amorphous phase of In-Ga-Zn-O with 1:4:1 cation stoichiometry, metal with the most spin at an O vacancy holding one H (charge 0; with one electron trapped on metals) by LAK on r²SCAN geometries (remark: not checked against measurements; a learned potential made the glass; the isotropic part lacks core polarization; such forms are almost never the stable ones; most sites may ionize in a larger cell; some sites aren't minima in HSE06) -> ¹¹⁵In isotropic hfc, average over 4 sites occupied by In 6353 MHz, isotropic part of the ¹¹⁵In hyperfine tensor (lowest across 4 sites where the atom concerned is In) 5092 MHz, maximum ¹¹⁵In a_iso across the 4 sites where that metal is indium 7672 MHz, spread (1σ) of the ¹¹⁵In Fermi contact coupling constant over 4 sites where that is In 1076 MHz
amorphous In-Zn oxide (In:Zn = 2:1), In atom (bonded to 5 O; 3.30 Å from the defect) at an O vacancy holding two H (charge +2; as one H on metal and a hydroxyl; the missing O was bonded to 1 In and 2 Zn; nearest metals Zn at 1.7 Å, In at 2.1 Å, Zn at 2.5 Å, In at 3.4 Å and In at 3.5 Å) by DFT (r2SCAN) (remark: not checked against measurements; a learned potential made the glass; without the cell's charged background, about 0.2 eV higher per unit of positive charge; with the core hole its sign may differ) -> initial-state In 1s core-level binding energy shift relative to the In average in the defect-free film 0.24 eV, initial-state In 1s core-level binding energy shift relative to the same atom in the defect-free structure -0.12 eV
amorphous phase of In-Ga-Zn-O with 2:1:1 cation stoichiometry, O atom (neighbours Ga at 1.85 Å (which has 3 O), Zn at 1.93 Å (5 O), In at 2.07 Å (5 O); 2.33 Å from the defect) at an O vacancy (charge 0; the missing O was bonded to 1 In and 2 Ga; nearest metals Ga at 1.1 Å, Ga at 1.7 Å, In at 2.6 Å, In at 3.0 Å and Zn at 3.3 Å) by r²SCAN with half a core hole (remark: such values missed their lab check; a learned potential made the glass) -> change in oxygen K-edge X-ray absorption onset energy from that of the same atom without the defect -1.24 eV, O K-edge NEXAFS centroid shift referenced to the same atom without the defect 0.30 eV
single Ar atom on free-standing monolayer h-BN with a four-atom hole (one N and its three neighbours) whose 6 edge atoms are each terminated by one H, translocation transition state by r²SCAN+rVV10 -> mean in-plane outward displacement of the nearest N atoms from the guest (pore widening) 0.12 Å
hydroxylated m-HfO2(001) at a bridging OH coverage of 7.6 nm⁻², C atom (in C7H12HfNO; bonded to 3 H and N; one of 2 alike) of the adsorbed product of the step O-Hf(C5H5)(NMe2)2* + H2O → O-Hf(C5H5)(NMe2)(OH)* + HNMe2 (earlier: HfCp(NMe2)3 binds at O-H and loses NMe2 as HNMe2), areal coverage of 0.95 per square nanometer by r²SCAN+rVV10 (remark: the product may have lower forms) -> minimum C–H bond length 1.09 Å, C-H bond length (max) 1.10 Å, C–N bond length 1.46 Å, perpendicular height above the outermost heavy atom of the adsorbate-free substrate 2.0 Å
wurtzite BeO in P63mc, Li on the Be site, total magnetic moment 1 μB for q = 0 and 0 μB for q = -1 by HISS + one-dimensional multiphonon theory with HSE06 coupling (remark: from an extrapolated curve; near or past the s-wave limit, so it only shows fast capture; such values missed their lab check badly, and real capture can be far faster) -> direct multiphonon-emission cross section for valence-band hole capture at 300 K, q = -1 2.5e-12 cm²
CH4* → CH3* + H* on Si-terminated IrSi(011) (b < a < c) with 10.2 F nm⁻² preadsorbed, 1.57 nm² of surface per periodic cell by harmonic transition-state theory on r²SCAN+rVV10//rev-vdW-DF2 (remark: the same calculation in rev-vdW-DF2 missed its lab check on clean surfaces' barriers; the surface itself rearranges; the layer rearranges into a lower form than its reference; an adsorbed state may be short-lived; the layer has a lower arrangement that the search missed; the search may have missed a lower arrangement of the layer; may include a further rebuilding of the surface; the products may have a lower form, or attract; may be too fast, as any rise to the separated fragments isn't counted; a reactant or product has no intact minimum) -> log10 of the reverse reaction rate per site in s⁻¹ at unit coverages and 300 °C 8.7
In-Zn-O in the amorphous phase (In:Zn at. ratio 1:2), Zn atom (bonded to 4 O; 3.39 Å from the defect) at interstitial H (charge -1; as H on metal; nearest metals Zn at 1.6 Å, In at 2.2 Å, Zn at 2.4 Å, Zn at 3.1 Å and In at 3.3 Å) by DFT (r2SCAN) (remark: not checked against measurements; a learned potential made the glass; usually not the lowest form at this charge; without the cell's charged background, about 0.2 eV higher per unit of positive charge; with the core hole its sign may differ) -> initial-state Zn 1s core-level binding energy shift relative to the Zn average in the defect-free film 0.23 eV, initial-state Zn 1s core-level binding energy shift relative to the same atom in the defect-free structure -0.06 eV
TS of the ligand exchange MoF5(g) + SiCl4(g) → MoClF4(g) + SiCl3F(g), on the S = 1/2 spin surface by ωB97X-D3(BJ) -> length of the breaking Mo–F bond 2.10 Å, Mayer bond order (MBO) of the Mo–F bond being broken 0.32, length of the breaking Si–Cl bond 2.39 Å, Mayer bond order (MBO) of the Si–Cl bond being broken 0.58, length of the forming Mo–Cl bond 2.42 Å, Mo–Cl Mayer bond order (forming bond) 0.72
clean rutile TiO2(110), ordered monolayer of the amine C18H39N (R-NH2 → RNH2*, R = octadecyl), 5.23 × 10¹⁴ molecules/cm², 2 per cell by rev-vdW-DF2 (remark: sensitive to the slab's thickness; not every molecule is bonded to the surface) -> tail gauche bond count 0 per cell, number of adsorbate–surface bonds averaged over the molecules 0.5 per molecule, N_ads–Ti_surf bond distance 2.26 Å
As1 B1 in F-43m, Cd_B substitutional defect at a 90° Shockley partial with As core, Burgers vector 1/6⟨112⟩, line along ⟨110⟩, glide plane (111), core structure: glide set, with the double-period reconstruction, one defect per 13.5 Å of line by dielectric-dependent r²SCAN hybrid on r²SCAN geometries (remark: the same calculation in r2SCAN missed its lab check in Si; includes the potential of a charged line, which depends on the cell) -> Eb to the dislocation (q = -1, Eb > 0 attractive) 2.51 eV
β-Si3N4(0001) with 6.0 NH2/nm² and 6.0 NH/nm², band of the symmetric C-H stretch of CH3 bonded to C (6 modes per cell) at the reacting site after the step N-H* + Mo(NtBu)2(NMe2)2 → N-Mo(NtBu)2(NMe2)* + HNMe2, cell covering 1.5 square nanometres by r²SCAN+rVV10 (remark: such values missed their lab check in r2SCAN+rVV10; the product may have lower forms) -> harmonic band position averaged over modes with intensities as weights 3010 cm^-1, anharmonic frequency (Morse estimate) 2882 cm^-1, harmonic frequency of the deuterated isotopologue (D replacing H) 2161 cm^-1
Co(0001) + 6.3 Cl/nm² (adsorbed on the bare surface), simulation cell with a 0.63 nm² cross-section parallel to the surface by r²SCAN+rVV10 -> mean Bader charge (added Cl bonded to 3 Co, in an hcp hollow) -0.55 e, mean Cl-Co bond length (added Cl bonded to 3 Co, in an hcp hollow) 2.343 Å
elementary step Co(CO)3(NO)* ⟶ Co(CO)3* + NO* on CoSi2(111) (Si termination) precovered with 2.7 N(CH3)2/nm², 1.12 nm² of surface per periodic cell by harmonic transition-state theory on optB88-vdW//rev-vdW-DF2 (remark: the same calculation in rev-vdW-DF2 missed its lab check on clean surfaces' barriers; DFT didn't follow the whole path; may be too fast, as any rise to the separated fragments isn't counted) -> log10 k_fwd (s⁻¹) at 200 °C 9.6, log10 k_fwd (s⁻¹) at 300 °C 9.9, log10 k_fwd (s⁻¹) at 400 °C 10.1
O2 adsorbed on monolayer MoSe2 (freestanding), undissociated, 0.66 molecules/nm² by rev-vdW-DF2//r²SCAN+rVV10 (remark: not checked against measurements; at best metastable, as a reacted form is lower in r2SCAN+rVV10) -> adsorption energy, defined as E(adsorbate/surface) − E(surface) − E(free adsorbate) -0.09 eV
Ge_db (back-bonded to three O) near the interface of a nitrided GeO2 film on a Ge(001) substrate, 5.1 Å into the amorphous GeO2 from interface 1, total charge 0, reaction: Ge• + H2O → Ge-OH + H by r²SCAN + harmonic transition-state theory (remark: one path at one site in one model; the released atom ends up bonded, not free; only H's modes are counted; no tunnelling; not checked against measurements) -> forward H/D kinetic isotope effect at 125 °C 5.9, forward H/D kinetic isotope effect at 400 °C 2.9, reverse-rate isotope ratio, H over D, at T = 125 °C 2.1, reverse-rate isotope ratio, H over D, at T = 400 °C 1.7
(110)-oriented GaSb with a clean surface, etch step (*Sb)2(*SbF)GaF → the surface without it + GaF(g) (GaF leaving; once the site has reacted with 1 F2), simulation cell with a 1.58 nm² cross-section parallel to the surface by r²SCAN+rVV10 (remark: it's only for a move to another site; the saddle may be that of another motion) -> QTAIM charge of the reacting Ga atom in the transition state 0.69 e
tetragonal SrTiO3 in I4/mcm, Cr on the Ti site, charge 0, spin 1, about C1 symmetry, nucleus: Ti with 6 O at 1.87 to 2.06 Å, 3.86 Å from the atom with the most spin, mean of 2 alike by hybrid DFT (HSE06) (remark: hardly checked against measurements for such a metal; some of the distortion may be the host's own) -> isotropic HFCC of titanium-47 0.87 MHz, dipolar hyperfine constant T for ⁴⁷Ti (A∥ = a_iso + 2T) 0.02 MHz
H at the Σ7 (321)[-111] symmetric tilt grain boundary in bcc W, interstitial, 2.66 solute atoms per nm² by PBEsol with spin–orbit coupling + Landauer transport (remark: the same calculation in r2SCAN missed its lab check on pure metals' clean boundaries; may not be converged) -> ΔγGB (specific resistance change from the clean GB) 0 fΩ m², area-specific resistance 1.28 fΩ m², mean electron reflectance 49.8 %, Landauer conductance per unit area 0.3893 ×10¹⁵ S/m²
reaction MoO2Br2* → MoO2Br* + Br* on Si-terminated Mo3Si(110) precovered with 3.7 N(CH3)2 per nm², 1.35 nm² of surface per periodic cell by RPBE//rev-vdW-DF2 (remark: the layer rearranges into a higher form than its reference, and a lower one may exist; the barrier may be too high, as the path starts above the reactants' lowest state; the search may have missed a lower arrangement of the layer; the reactant is unbound in this method, so this means little) -> forward barrier Ea,fwd, referenced to the adsorbed reactant 0.15 eV
polar orthorhombic (Pca21) Hf0.75Zr0.25O2 with Sc on 12.5% of the cation sites and compensating vacancies on 3.12% of the O sites, zero stress, single Hf21Zr7Sc4O62 SQS, homogeneous polarization switching via Pbcm, O ions crossing the cation planes by DFT-PBEsol (remark: the same calculation in r2SCAN+rVV10 missed its lab check; real films switch at far lower fields) -> intrinsic coercive field from max. dE/dP along the path, forward switching 19.1 MV/cm, ideal coercive field from the steepest point of the switching energy profile, backward 21.1 MV/cm
beta-Ga2O3 in C2/m, S on the O site paired with Mg on the Ga site, charge 0, spin 1/2, on the O site with 3 Ga at a mean 1.91 Å and the Ga site with 6 O at a mean 2.00 Å, about C1 symmetry, nucleus: Ga with 3 O at 1.81 to 1.83 Å and 1 S at 2.21 Å, 2.21 Å from the atom with the most spin by hybrid DFT (HSE06) (remark: this charge is never the stable one) -> ⁶⁹Ga quadrupole coupling constant 24.3 MHz, ηQ 0.53, net unpaired spin inside the atomic Voronoi polyhedron 0.002 electrons, s-projected spin magnetization within the atom's PAW sphere -0.003 electrons, p-projected spin magnetization within the atom's PAW sphere -0.005 electrons, integrated d spin density inside the atomic PAW sphere 0.003 electrons
As substituting for Si at the coincidence interface of Si-terminated CoSi2(111) with bcc Ta(110), one impurity atom per 1.22 nm², near-coincidence match of 5:8 surface cells, in-plane rotation 24.7°, misfit accommodated by straining the tantalum 0.5% and -1.5% by DFT-PBEsol (remark: not checked against measurements; an idealized interface, with no sites tried inside the Ta) -> ΔE_seg for the lowest-energy segregation site, bulk CoSi2 substitutional reference (negative = attractive) -0.33 eV
In-Ga-O in the amorphous phase (In:Ga at. ratio 3:1), O atom (bonded to 4 In; 3.04 Å from the defect) at an O vacancy with one H 2.3 Å away (charge -1; as H on metal; the missing O was bonded to 4 In; the metals nearest to the vacant site are Ga at 1.6 Å, In at 2.2 Å, In at 2.3 Å, In at 2.6 Å and In at 3.7 Å) by DFT (r2SCAN) (remark: such values missed their lab check; a learned potential made the glass; it may ionize in a larger cell; metals trap two of the electrons, and in HSE06 such forms are almost never as stable as charge +1) -> ¹⁷O quadrupole coupling constant (C_Q) 1.64 MHz, asymmetry parameter η of the electric field gradient tensor 0.48